DFT results

Cs2LiCeCl6 in Fm-3m | HSE06 | calculated E_gap: 4.83 eV
tetragonal Au8Al intermetallic in I4/mmm, #139 | r²SCAN | 11 component of the elastic stiffness tensor in Voigt notation: 173 GPa | 12 component of the elastic stiffness tensor in Voigt notation: 137 GPa | 13 component of the elastic stiffness tensor in Voigt notation: 148 GPa | 33 component of the elastic stiffness tensor in Voigt notation: 163 GPa | 44 component of the elastic stiffness tensor in Voigt notation: 26.2 GPa | 66 component of the elastic stiffness tensor in Voigt notation: 12.1 GPa
Sc6Pd5Sn in Cmmm | r²SCAN | bandwidth of hyperbolic dispersion: 0.00 eV | mean interband ε″ (800–2500 nm): 26
tetragonal mercury protactinium bromide Hg2PaBr5 in I4/mmm, #139 | r2SCAN+rVV10 | net spin moment: 0.00 μB/atom
Ho7FeI12 in R-3 | r2SCAN+rVV10 | ab-plane effective electron mass: 7.3 m_0 | electron m* (∥ c): 2.4 m_0
monoclinic rubidium cerium protactinium telluride Rb2CePa2Te6 in C2/m, #12 | r2SCAN+rVV10 | nearest-neighbour bond length d(Pa–Te): 3.12 Å | nearest-neighbour bond length d(Ce–Te): 3.20 Å | nearest-neighbour bond length d(Rb–Te): 3.63 Å
orthorhombic Sr3AsN in Imma, #74 | r2SCAN+rVV10 | cell volume per atom: 26.0 A^3/atom
pyrochlore Ho2Sn2O7 | r²SCAN | splitting of the top two valence bands: 0.00 eV